DFT results

When SrAl2Ge2 in No. 164 is calculated with HSE06 + spin-orbit coupling, the intrinsic σ/τ at 300 K is 5.8 ×10¹⁸ per Ω m s, the intrinsic σ/τ at 600 K is 9.9 ×10¹⁸ per Ω m s and the intrinsic σ/τ at 900 K is 15 ×10¹⁸ per Ω m s.